First-principles data

| Compound | System | Method | Remark | N–O bond distance in the adsorbate [angstrom] |
|---|---|---|---|---|
| Co(CO)3(NO) adsorbed on Co/Si-terminated CoSi(100) precovered with 13.7 Si per nm² | 1.17 nm² cell | rev-vdW-DF2 | an adsorbed state may be short-lived | 1.43 |